We ran HSE06 + spin-orbit coupling on Bi3InSe6 [R3m] and found that its undoped conductivity σ along lattice vector c divided by scattering time τ at 300 K is 0.0017 ×10¹⁸ per Ω m s, its undoped conductivity σ along lattice vector c divided by scattering time τ at 600 K is 0.047 ×10¹⁸ per Ω m s and its undoped conductivity σ along lattice vector c divided by scattering time τ at 900 K is 0.14 ×10¹⁸ per Ω m s.